DFT results

ωB97X-D3(BJ) run on SiH(CH₃)₂ + HBr abstraction channel of the gas-phase Br + SiH₂(CH₃)₂ reaction finished: 298 K reaction entropy at 1 bar = 34.2 J/(mol K), zero-point energy difference (products minus reactants) = -8.9 kJ mol⁻¹
rev-vdW-DF2//r2SCAN+rVV10 run on H-terminated Si(001)-(2×1) under −3.0% biaxial strain, reaction SiH4(g) + H* → SiH3* + H2(g) (exchange with a surface group; the molecule's Si atom gives one of its own H atoms to the leaving group, and takes the surface's) at a surface Si atom, 2.22 nm² slab cell (remark: not checked against measurements) finished: E_ads before reaction (negative = bound) = -0.14 eV, overall reaction energy, from separated reactants to separated products = -0.20 eV, product-complex energy relative to the separated reactants (products adsorbed, not yet desorbed) = -0.24 eV, energy of desorption of the gaseous product = 0.05 eV
r2SCAN meta-GGA run on reduced-density amorphous InGaZnO₄ (ρ = 5.53 g cm⁻³), O atom (bonded to 3 In and 1 Zn; 3.14 Å from the defect) at an O vacancy holding one H (charge +1; as H on metal; the missing O was bonded to 1 In and 2 Zn; nearest metals Zn at 1.5 Å, Zn at 1.6 Å, In at 2.5 Å, Ga at 2.9 Å and Zn at 3.4 Å) (remark: not checked against measurements; a learned potential made the glass; without the cell's charged background, about 0.2 eV higher per unit of positive charge; with the core hole its sign may differ) finished: initial-state O 1s core-level shift (CLS) from the mean O binding energy in the defect-free film = 0.40 eV, initial-state O 1s core-level shift (CLS) from the same atom's binding energy in the pristine structure = 0.16 eV
optB88-vdW//rev-vdW-DF2 run on c-[CH(O)CHCHCHCH]* + O* → c-[CCHCH(O)CHCH]* + OH* on Mo(321) (remark: the same calculation in rev-vdW-DF2 missed its lab check) finished: reaction barrier referenced to the separately adsorbed reactants = 1.51 eV
BEEF-vdW on rescaled rev-vdW-DF2 geometries run on chlorine incorporated at one Al lattice site 5.8 Å beneath the RuAl(100) surface (Al-terminated) (remark: the same calculation in rev-vdW-DF2 missed its lab check on pure metals) finished: E_sub (Cl from HCl(g) − ½H₂(g), Al to Al(s)) = 5.17 eV
a collision-limit estimate on CCSD(T)//PBE0-D3(BJ) run on gas-phase reaction ScCp2(NiPr2) → ScCp2 + NiPr2 (remark: not checked against measurements) finished: upper bound on log10(k∞/s⁻¹) at 200 °C = -13.8, upper bound on log10(k∞/s⁻¹) at 300 °C = -7.7, upper bound on log10(k∞/s⁻¹) at 400 °C = -3.4
RPBE//r2SCAN+rVV10 run on hydroxylated α-cristobalite SiO₂(101) with 4.9 single silanols per nm², reaction Sn-O-H* + HfCl4 → Sn-O-HfCl3* + HCl (next cycle's ligand exchange; following O-H* + SnCl4 → O-SnCl3* + HCl and then O-SnCl3* + H2O → O-SnCl2(OH)* + HCl and then O-SnCl2(OH)* + H2O → O-SnCl(OH)2* + HCl and then O-SnCl(OH)2* + H2O → O-Sn(OH)3* + HCl; the grafted Sn is bonded to one O and one OH of the surface), 1.63 nm² slab cell (remark: not checked against measurements) finished: E_ads before reaction (negative = bound) = -0.48 eV, overall reaction energy, from separated reactants to separated products = 0.40 eV, energy of reaction from isolated reactants to isolated products, at the best site identified = 0.16 eV, product-complex energy relative to the separated reactants (products adsorbed, not yet desorbed) = 0.53 eV, energy of desorption of the gaseous product = -0.14 eV
DD-r2SCAN run on α-aluminum oxide, P_Al, spin-polarized, total moment 1 μB at charge state -3 and 0 μB at charge state -4 (remark: one charge is never the lowest (negative U); an unsure charge correction) finished: mass-weighted displacement ΔQ between charge states -3 and -4 = 3.25 amu^½ Å, maximum displacement of any atom between the q = -3 and q = -4 geometries = 0.32 Å
r2SCAN+rVV10 run on trisilylamine adsorbed on chlorinated monoclinic HfO2(-111), with 2.3 terminal Cl and 6.9 bridging Cl per nm², intact molecule, surface coverage 0.76 nm^-2 (remark: not checked against measurements) finished: electronic adsorption energy ΔE_ads, exothermic negative = -0.44 eV
r2SCAN meta-GGA run on Cl interstitial in amorphous In-Ga-Zn-O (In:Ga:Zn = 2:1:1), average over sites, Fermi energy at the conduction band bottom, with respect to ½Cl₂ (remark: a learned potential made the glass; not checked against measurements) finished: formation energy at charge -1 = -0.88 eV
r2SCAN meta-GGA run on tellurium at the Σ9 (221)[11̄0] symmetric tilt grain boundary in fcc silver, 0.76 nm² per solute atom (remark: not checked against measurements) finished: E_seg^FS (substitutional site in bulk Ag → most stable site on either fracture surface, negative = bound) = -1.70 eV
ωB97M-V//ωB97X-D3(BJ) run on gaseous Ru(dmpd), name: (2,4-dimethylpentadienyl)ruthenium finished: change in cation energy upon geometry optimization from the neutral structure = -0.19 eV, ΔE for anion relaxation from the neutral equilibrium structure = -0.11 eV
r2SCAN+rVV10 run on boron-doped wurtzite Al₀.₇₅Sc₀.₂₅N (8.33% of cation sites), (0001) film, +2% biaxial strain, one Al₃₂Sc₁₂B₄N₄₈ SQS (remark: not checked against measurements) finished: static k value perpendicular to the c-axis at fixed strain = 9.91, c-axis static dielectric constant, strain-clamped = 13.41
transition-state theory on rev-vdW-DF2//r2SCAN+rVV10 (no better than guessing on published processes) run on pair of bare W(110) and, as its reference, amorphous SiO₂ with 4.1 OH/nm², initial uptake of (cyclopentadienyl)tris(dimethylamido)hafnium after the inhibitor 2,2,6,6-tetramethyl-3,5-heptanedione (enol) (100 Pa; a full layer wherever it stays), precursor partial pressure 10 Pa (remark: this method missed its lab check on sticking probabilities; first steps on ideal surfaces, not a film's selectivity; one patch of a glass that a learned potential made; the slab has a lower form; this approach missed its lab check on selectivity; uptake on SiO2 may be too low; uptake on W(110) is rough) finished: log10 of the W(110)/SiO₂ uptake rate ratio at 150 °C = -15.5, log10 of the W(110)/SiO₂ uptake rate ratio at 250 °C = -14.7, log10 of the W(110)/SiO₂ uptake rate ratio at 350 °C = -14.0
optB88-vdW//r2SCAN+rVV10 run on bare Ru(0001), tetrakis(tert-butoxo)hafnium adsorbed on a full inhibitor layer of butylphosphonic acid (bound by BuPO3H2 → PC4H10O3* + ½ H2; 5.7 per nm²), less one molecule per cell,, 1.57 nm² cell (remark: not checked against measurements; the reference layer relaxed to a lower form) finished: molecular E_ads, negative for exothermic adsorption = -1.21 eV
r2SCAN-D4//ωB97X-D3(BJ) run on gas-phase dissociative ionization e⁻ + GaMe3(AsH3) → GaMe3 + AsH3⁺ + 2 e⁻ (remark: not checked against measurements) finished: thermochemical threshold at 0 K = 9.97 eV
r2SCAN meta-GGA run on amorphous In-Ga-Zn oxide (In:Ga:Zn = 3:2:1), O atom (bonded to 4 In; 3.25 Å from the defect) at an O vacancy holding one H (charge -1; as H on metal; the missing O was bonded to 2 In, 1 Ga and 1 Zn; nearest metals Ga at 2.1 Å, In at 2.1 Å, Zn at 2.4 Å, In at 2.5 Å and In at 3.6 Å) (remark: such values missed their lab check; a learned potential made the glass; metals trap two of the electrons, and in HSE06 such forms are almost never as stable as charge +1; includes a lasting rearrangement of the glass) finished: ¹⁷O C_Q = 2.36 MHz, EFG asymmetry parameter η = 0.80
r2SCAN-D4//ωB97X-D3(BJ) run on the gas-phase dissociative electron attachment e⁻ + Ti(NMe2)3 → Ti(NMe2)2 + NMe2⁻ (remark: not checked against measurements) finished: thermochemical threshold at 0 K = 3.01 eV
ωB97M-V/SMD//B3LYP-D4 run on SiO₂ etching in water (cluster Si(OH)₃-OSiH₃, Si-O bond broken by 2 HF), microsolvated by 3 additional H2O, c(preassociated etchant) = 1 mol/L, associative path (remark: this method missed its lab check) finished: Δ‡G at 25 °C (greatest increase from the reactants or any preceding local minimum) = 57.1 kJ mol⁻¹, log10 of the pseudo-first-order Eyring rate constant per bond in s⁻¹ at 25 °C and 1 mol/L preassociated etchant = 2.8
PBE0-D3(BJ) run on the gas-phase reaction WEt5 → WEt4 + Et finished: BDE_298 = 148.7 kJ mol⁻¹, entropy of reaction, ΔS_rxn (T = 298 K, P = 1 bar) = 207 J/(mol K)
ωB97M-V//ωB97X-D3(BJ) run on gaseous MoO(Me-amd), name: (N,N'-dimethylacetamidinato)oxomolybdenum finished: change in cation energy upon geometry optimization from the neutral structure = -0.39 eV
PBE0-D3(BJ)//ωB97X-D3(BJ) run on gas-phase dissociation GeMe3(NCO) → GeMe3 + NCO (remark: not checked against measurements) finished: bond dissociation energy at 0 K = 4.48 eV
r2SCAN meta-GGA run on wurtzite AlN with Sc on 25% of the cation sites, (0001) film at -3% biaxial strain, one quasi-random Al36Sc12N48 cell (remark: not checked against measurements) finished: open-circuit LA velocity along c, vL^D = 10.04 km s⁻¹
RPBE//rev-vdW-DF2 run on reaction Al(CH3CH(CH2)CH3)(N(CH3)2)* → Al(CH3CH(CH2)CH3)* + N(CH3)2* on Al-terminated Al3Ta(110) finished: activation barrier relative to the adsorbed reactant = 0.90 eV
r2SCAN on r2SCAN+rVV10 geometries run on P-doped silica glass (PSG, atomic P/Si = 1/8, Si₃₂P₄O₇₄ supercell), reaction Si-O + NH3 → Si-NH2 + H-O of one molecule with one Si-O bond, a single typical 1.61 Å bond between the attacked Si (bound to 4 O) and the leaving O (bound to 2 Si, bond angle 156°) (remark: the same calculation in r2SCAN+rVV10 missed its lab check on reaction energies; the glass is a bond-switching model; other bonds change too; the attacked bond doesn't fully break) finished: E(product) − E(empty glass) − E(free molecule) = 1.06 eV
r2SCAN+rVV10 run on adsorbed silver cluster of 3 atoms on graphene, before reaction with the surface (remark: this method missed its lab check) finished: energy of the heaped or upright form less the flat-lying form = -0.22 eV
ωB97M(2)//PBE0-D3(BJ) run on gas-phase reaction AsI3 + NH3 → AsI2(NH2) + HI (remark: not checked against measurements) finished: reaction enthalpy ΔHr at T = 298 K = 60.5 kJ mol⁻¹
PBE0-D3(BJ) run on the gas-phase reaction HfI4 → HfI3 + I (remark: not checked against measurements) finished: BDE_298 = 352.7 kJ mol⁻¹, entropy of reaction, ΔS_rxn (T = 298 K, P = 1 bar) = 150 J/(mol K)
harmonic transition-state theory on optB88-vdW//rev-vdW-DF2 run on reaction Ti(CH3)2Cp2* → Ti(CH2)(CH3)Cp2* + H* on Si-terminated C49-TiSi2(021) (axes a < c < b) (remark: the same calculation in rev-vdW-DF2 missed its lab check on barriers) finished: decadic logarithm of the forward rate coefficient in s⁻¹ at 200 °C = 0.8, decadic logarithm of the forward rate coefficient in s⁻¹ at 300 °C = 2.9, decadic logarithm of the forward rate coefficient in s⁻¹ at 400 °C = 4.4, log10 of the reverse reaction rate per site in s⁻¹ at unit coverages and 300 °C = -2.0, log₁₀ of the surface reaction probability per collision from the gas phase at 300 °C = -4.4
r2SCAN meta-GGA run on PtAl (P213), free-standing 0.75 nm diameter [111] nanowire, 26 atoms per repeat, as Al13Pt13, 300 K, current along the wire (remark: not checked against measurements; partly reconstructed from the ideal cut; very sensitive to the Fermi level) finished: ballistic conductance Gb with EF shifted by -0.2 eV = 1.09 G₀, ballistic conductance Gb with EF shifted by -0.1 eV = 0.729 G₀, ballistic conductance Gb with EF shifted by +0.1 eV = 1.83 G₀, ballistic conductance Gb with EF shifted by +0.2 eV = 1.92 G₀
rev-vdW-DF2 run on bare β-Si3N4(0001), band of the C-H stretch of CH3 bonded to N (the 2nd highest in wavenumber of 3 such; one mode per cell) at the reacting site after the step Hf(NEtMe)4 → Hf(NEtMe)3* + NEtMe*, 1.5 nm² cell (remark: not checked against measurements; the product may have lower forms) finished: surface-normal component of the infrared intensity per cell = 9.5 km/mol
r2SCAN meta-GGA run on magnesium-doped wurtzite ZnO (50% of cation sites), σ = 0, Zn₂₄Mg₂₄O₄₈ SQS (one configuration), lowest path found for P reversal of 48 f.u., no constraint on the path (remark: not checked against measurements; its saddle is one of uniform reversal) finished: polarization reversal barrier = 37.5 meV per formula unit